First-principles data

| compound | symmetry | functional | formation energy [eV per atom] |
|---|---|---|---|
| Bi2Mn2Ni | P63mc | r2SCAN | -0.09 |
| F6HfOSn2 | P-1 | r²SCAN+rVV10 | -3.03 |